r2SCAN predicts that Va_{Ge}^0 (site 2 of 4) in monoclinic Ge4Si [C2/m] (30-atom simulation cell) has a theoretical energy of the lowest unoccupied state relative to the highest occupied state of 0.000 eV.
PBE predicts that Si substituting for Ga (site 6 of 6) in Ga6AsSb5 [Cm] (1 in 18) has a theoretical energy of the lowest unoccupied state relative to the highest occupied state of 0.000 eV.
LDA gives Va_{Pb}^0 (6-fold site) in shandite (Ni3Pb2S2) (28-atom simulation cell) a theoretical energy of the lowest unoccupied state relative to the highest occupied state of 0.000 eV.
PBEsol gives TaNbAs2 [Imm2] (under +0.5% of biaxial strain in the (001) plane ({001} on the underlying tetragonal axes)) a theoretical energy of the lowest unoccupied state relative to the highest occupied state of 0.000 eV.